Simulation summary

rev-vdW-DF2 predicts that IrCl3 adsorbed on Ir(111) precovered with 21.3 B per nm² (1.03 nm² cell) (remark: this method missed its lab check on clean surfaces; the surface itself rearranges; it may split as it lands; the search may have missed a lower arrangement of the layer) has an adsorption energy (negative if bound) of -5.73 eV.
HSE06 hybrid DFT predicts that the complex formed by substitutional magnesium on the silicon site and a fluorine interstitial defect in 4H-SiC (P6_3mc) (4H polytype, charge +1, spin 1, on the quasi-cubic site of Si, about Cs symmetry, nucleus: Si with 4 C at 1.85 to 1.95 Å and 1 Mg at 2.58 Å, 1.87 Å from the atom with the most spin, mean of 2 alike) (remark: the isotropic part lacks core polarization) has an isotropic ²⁹Si hyperfine coupling a of 13.8 MHz and an axial ²⁹Si hyperfine coupling b (A∥ = a + 2b) of -0.59 MHz.
r2SCAN with semicore states predicts that a Ga atom (bonded to 4 O at 1.82 to 1.89 Å) in amorphous indium gallium zinc oxide with an atomic ratio of In:Ga:Zn = 2:3:1 (defect-free, melt-quenched sample 6) (remark: such values missed their lab check; a learned potential made the glass) has a quadrupole coupling C_Q of ⁷¹Ga of 10.1 MHz.
r2SCAN on r2SCAN+rVV10 geometries gives a C atom (in C4H10Al; bonded to 2 H, C and Al) of reacted AlEt3 (split into C4H10Al (on Hf and O) and C2H5 (on Hf)) on pristine monoclinic HfO2(001) (adsorbate coverage of 0.95 per nm²) (remark: the surface is metastable, as it has a lower form; other products may be lower) a Bader charge of C (ground state) of -0.65 e, a Bader charge of C (with the core hole, counting its charge) of -1.32 e and an adsorbate's gain of Bader electrons with the core hole (which overstates the charge transfer) of 0.16.